HSE06 (partly with r2SCAN force constants) + T-matrix gives Zr on C's site in 4H-SiC (P63mc) (4H polytype, quasi-cubic (k) C site, charge +1, 1 unpaired electron, Zr relaxed off the site) (remark: not checked against measurements; the defect's scattering is probably a little low; a weak resonance can come from the cell's size; leaves out scattering by the defect's spin or reorientation; from a small supercell, whose images affect the defect strongly) a frequency of resonant phonon scattering of 4.6 THz. HSE06 (partly with r2SCAN force constants) + T-matrix predicts that a vacant N lattice site in beta-N4Si3 (N(2c) site on the C3 axis, defect charge +1) (remark: not checked against measurements; the defect's scattering is probably a little low; a weak resonance can come from the cell's size; this method makes the pure crystal's conductivity far too high; a lower structure may have been missed; this charge state may not be the stable one) has a frequency of resonant phonon scattering of 4.4 THz. HSE06 (partly with r2SCAN force constants) + T-matrix predicts that Pt on Al's site in wurtzite AlN (P63mc) (charge -3, Pt relaxed off the site) (remark: not checked against measurements; the defect's scattering is probably a little low; a weak resonance can come from the cell's size) has a frequency of resonant phonon scattering of 1.9 THz. PBEsol (partly with r2SCAN force constants) + T-matrix predicts that a Co(C) center in C (Fd-3m, No. 227) (q = +1) (remark: not checked against measurements; from a small supercell, whose images affect the defect strongly) has a frequency of resonant phonon scattering of 7.6 THz. HSE06 (partly with r2SCAN force constants) + T-matrix predicts that a Sn(In) center in cubic AsIn (F-43m, No. 216) (q = +1) (remark: not checked against measurements; the defect's scattering is probably a little low; a weak resonance can come from the cell's size) has a frequency of resonant phonon scattering of 2.4 THz. r2SCAN + T-matrix gives a Ta(B) center in zinc-blende BP (F-43m, No. 216) (charge q = 0, 2S = 2) (remark: not checked against measurements; leaves out scattering by the defect's spin or reorientation) a frequency of resonant phonon scattering of 2.6 THz. HSE06 (partly with r2SCAN force constants) + T-matrix gives a Cu(i) center in sapphire (Al2O3) (q = +1) (remark: not checked against measurements; the defect's scattering is probably a little low; a weak resonance can come from the cell's size) a frequency of resonant phonon scattering of 2.3 THz. PBEsol (partly with r2SCAN force constants) + T-matrix predicts that a Pt(Si) center in zinc-blende GeSi (ordered host, defect in charge state 0) (remark: not checked against measurements; rough, as its electronic state depends on the k-points; the real, disordered material conducts heat much less well; rough, as an atom is too loosely held to be harmonic; the force constants are rough) has a frequency of resonant phonon scattering of 0.20 THz. HSE06 (partly with r2SCAN force constants) + T-matrix gives Sb on B's site in BN (F-43m) (charge +1, 1 unpaired electron) (remark: not checked against measurements; the defect's scattering is probably a little low; a weak resonance can come from the cell's size; leaves out scattering by the defect's spin or reorientation; from a small supercell, whose images affect the defect strongly) a frequency of resonant phonon scattering of 5.5 THz. r2SCAN + T-matrix gives an Au(Mg) center in MgO (Fm-3m, No. 225) (q = +1, 2 unpaired spins) (remark: not checked against measurements; the defect's scattering is probably a little low; a weak resonance can come from the cell's size; leaves out scattering by the defect's spin or reorientation) a frequency of resonant phonon scattering of 3.6 THz. r2SCAN + T-matrix predicts that a H(i) center in c-Si (q = -1) (remark: not checked against measurements) has a frequency of resonant phonon scattering of 3.5 THz. PBEsol (partly with r2SCAN force constants) + T-matrix predicts that an Al(i) center in zinc-blende AsGa (q = +3) (remark: not checked against measurements; the defect's scattering is probably a little low; a weak resonance can come from the cell's size) has a frequency of resonant phonon scattering of 3.9 THz.